Calculated properties

compound  symmetry  case  theory  remark  substitution energy [eV]
FeSeS  P2_1/c  Cl_S, 1 of 8 replaced  HSE06  -  1.44
A15 Cr3Rh  -  Y_Cr, 1 of 24 replaced  MACE-MPA-0 (machine-learned potential)  doubtful: the cells may differ in a second way, such as a distortion that only some of them made, so their differences needn't come from the stated change  1.36
CaMg4Rh  Pmma  Cd substituting for Mg (6-fold site), 1 in 16  PET-OMat-S (machine-learned potential)  -  -0.06
Zr4NiZn3  P4/mmm  Cu substituting for Zn (site 2 of 2), 1 in 12  PBEsol  -  0.32
MgZn3S2Se2  P3m1  Te_S (site 2 of 4), 1 of 12 replaced  PBEsol  -  0.90
Pb6SSe2Te3  P3m1  Sb_Pb (site 1 of 6), 1 of 18 replaced  PBEsol  -  1.25
MgTiPt6  P4/mmm  W substituting for Ti, 1 in 4  r2SCAN+SOC  -  2.49
Zr4Co7Ge6  Im-3m  Sn_Ge, 1 of 12 replaced  HSE06  -  1.11
WMoS2Se2  -  N_S (next to 2 Mo and 1 W) in a sheet, 1 of 12 replaced  SevenNet-0 (machine-learned potential)  -  1.96
pentaniobium trisilicide  Fmmm  Pd_Si (9-fold site), 1 of 12 replaced  HSE06  doubtful  1.95
LaPtAs  P6_3/mmc  Pb_As, 1 of 12 replaced  OFR2  doubtful: it includes the strain energy of another functional's geometry  1.91
SnGe2STe2  P3m1  Al substituting for Ge (next to 3 S and 3 Te), 1 in 8  PET-OMat-S (machine-learned potential)  -  -0.42